First-principles data

Within HSE, a germanium vacancy close to the Ge(001)/GeO₂ interface (0.9 Å into the Ge from interface 1, at a site bonded to 2 Ge + 2 O) (remark: one site in one model; shallow levels aren't counted; the defect moves or rebonds away from this site; includes a wider rearrangement of the stack) is found to have a most stable charge state over the full Ge bandgap of 0.00 e.